Calculated properties

Q: What does r2SCAN+U give for Ca2MnGeO6 (No. 14) (at 300 K)?
A: The frequency below which heat is carried in 100 nm grains (50%) is 113 cm-1 and the frequency below which heat is carried in 100 nm grains (90%) is 296 cm-1.

Task: estimate the HSE06+SOC result for conduction electrons in Ag2CdSiTe4 (No. 121).
Answer: highest power factor over relaxation time (300 K) 4.1 ×10¹⁰ W/(m K² s), highest power factor over relaxation time (600 K) 14 ×10¹⁰ W/(m K² s) and highest power factor over relaxation time (900 K) 26 ×10¹⁰ W/(m K² s)